Simulation summary

crystal & symmetry & theory & computed band gap [eV] \\
\hline
magnesium zirconium titanium nitride (Mg2ZrTiN4) & #10 & HSE06 & 1.56 \\
intermetallic SrIrGaSn & #160 & HSE06 & 0.00 \\
Ba1 Ca1 Mg1 O8 Si2 Sr1 & #156 & HSE06 & 6.64 \\
SrGe(PO4)2 & C2/m & GW (G₀W₀@r2SCAN) & 7.97 \\
strontium platinum germanide (Sr2Pt12Ge7) & #174 & HSE06 & 0.00 \\
iridium thallium lead hydride (IrTlPbH6) & #156 & HSE06 & 2.85 \\
yttrium thiophosphate & #142 & HSE06 & 3.21 \\
C10H10N2NiS8 & P21/c & HSE06 & 0.28 \\
potassium lanthanum plutonium selenide (K2LaPuSe4) & #10 & HSE06 & 2.10 \\
actinium magnesium phosphide (AcMg3P3) & #148 & HSE06 & 2.01 \\
intermetallic Hf2IrCu & #11 & r²SCAN & 0.00 \\
Sc3AlO6 & R-3 & GW (G₀W₀@r2SCAN) & 7.27 \\
Ag2 Se2 Te1 & #12 & HSE06 & 0.00 \\
AsHSe2 & P-1 & HSE06 & 0.36 \\
lithium ytterbium plutonium fluoride (Li2YbPuF8) & #82 & HSE06 & 1.36 \\
intermetallic K3CuSn4 & #59 & r²SCAN & 0.63 \\